| Compound | Case | Method | Remark | Net Cu growth per cycle (100 °C) [atoms/nm²] | Net Cu growth per cycle (200 °C) [atoms/nm²] |
|---|---|---|---|---|---|
| thermal (non-plasma) ALD of Cu on Cu(111): Cu(P(CH3)3)(acac) followed by Al(CH3)3 | doses: 10 Pa for 2 s then 100 Pa for 10 s, with 5 s purges, acac: acetylacetonate | a mean-field microkinetic model on RPBE//rev-vdW-DF2 (worse than guessing on published processes) | this model missed its lab check; the model has no sink for the precursor's carbon, so any that stays limits growth; no growth of Cu; that may be false, as this functional puts deposition too far uphill | 0.00 | 0.00 |